Simulation summary

Compound & Space group & Case & Functional & Remark & Harmonic wavenumber [cm-1] \\
\hline
H-covered Si(001)-2×1 & - & gain peak (mostly the antisymmetric stretch of H bonded to two Si) in the infrared difference spectrum (after less before, reacting groups only, field normal to the surface, 20 cm-1 line width) of the step H* + H* → H2(g) (with both atoms from the first of two neighbouring top atoms that aren't dimerised (SiH-H and SiH-H); each site atom also has an outer H), 2.4 nm² cell & r2SCAN+rVV10 & the product may have lower forms & 1585 \\
α-quartz silica & P3$_2$21 & F interstitial complexed with F on the O site, charge 0, C1 symmetry, local vibrational mode: the highest of 2, mainly a stretch of Si-F, in a phonon gap & PBEsol at r2SCAN's lattice & its lab check passed, but had no case like this & 916 \\